DFT results

Formula; Space group; System; Functional; Remark; Result
Au6Pd3Mn2 (001) surface; C2/m, monoclinic; 9.8 Å film; optB86b-vdW; -; "density of states within about 0.2 eV of the Fermi level 0.413 states/eV per atom; spin polarisation near the Fermi level -19.29 %; largest spin moment on one atom 4.010 μB"
CaRbSb; -; (100)-oriented film, about 11 Å thick, with Ba for the outermost Ca; HSEsol; -; theoretical band gap 1.2 eV
Bi2Eu3S4F4; I4/mmm, tetragonal; nanosheet, 1 layer; rVV10; -; "mean distance to the nearest neighbour 2.586 Å; height between the outermost atoms 12.77 Å; lattice constant a 4.095 Å"
NiCdRbCsF6; F-43m, cubic; -; PBEsol+U+SOC; not the ground state; theoretical band gap 3.8 eV
NiRh4; I4/mmm, tetragonal; -; r2SCAN+rVV10; -; formation energy 0.0 eV per atom
tetragonal strontium tungstate; -; -; r2SCAN; -; theoretical band gap 4.8 eV
NiCo3 (100) surface; I4/mmm, tetragonal; 3.5 Å film; HSE06; doubtful; work function 4.2 eV
Hg2Ca3As2P2; Cm, monoclinic; -; r2SCAN; -; formation energy -0.8 eV per atom
TiNbCo2Si2; Cm; -; TM; doubtful: it includes the strain energy of another functional's geometry; energy of mixing from NbCoSi and TiCoSi in the R-3m structure -2.551 meV/atom
SrMg2Ag2Sn2; R-3m; neutral Sr-on-Mg antisite, 28-atom cell, from the pure elements; PBEsol; -; formation energy 0.5 eV
PtY2Si3; P6/mmm, hexagonal; -; AM05; -; density of states within about 0.4 eV of the Fermi level 0.343 states/eV per atom
cubic magnesium germanide; -; molybdenum substituting for magnesium (Mo_Mg), 1 in 32; PBEsol; doubtful: the moment doesn't fit the electron count, so bands are partly filled on this k-mesh; "net spin moment of the cell 2.309 μB; largest spin moment on one atom 1.165 μB"